La2Cu2In (Immm, no. 71)
functional: DFT (PBEsol)
ΘD (elastic): 193.9 K

K5LiO2Po (P4/mmm, no. 123)
functional: DFT (PBEsol)
ΘD (elastic): 183.9 K

SrCa2Te3 (P-3m1, no. 164)
functional: DFT (PBEsol)
ΘD (elastic): 235.2 K

V2MoRh (P4/mmm, no. 123)
functional: DFT (PBEsol)
ΘD (elastic): 441.6 K

MgCdZnSe3 (R3m, no. 160)
functional: HSEsol
ΘD (elastic): 227.0 K

MnRuPdAl (F-43m, no. 216)
functional: DFT (PBEsol)
remark: not the ground state
ΘD (elastic): 461.3 K

Mn3V2O8 (P-1)
functional: DFT (PBEsol)
ΘD (elastic): 349.7 K

CsCd4P2As (P4/mmm, no. 123)
functional: DFT (PBEsol)
ΘD (elastic): 191.7 K